Computed values

crystal & system & functional & remark & ΔWF upon coating (vacuum-level offset, band bending not included) [eV] \\
\hline
bare hexagonal La2O3(0001) & ordered monolayer of the carboxylic acid C11H5F17O2 (R-COOH → RCOO* + H*, R = 1H,1H,2H,2H-perfluorodecyl, H* on a surface anion), 2.99 molecules per nm², 2 per cell & optB88-vdW on rev-vdW-DF2 geometries & this kind of calculation missed its lab check; such changes were mostly too negative; includes a rearrangement of the surface & -0.03 \\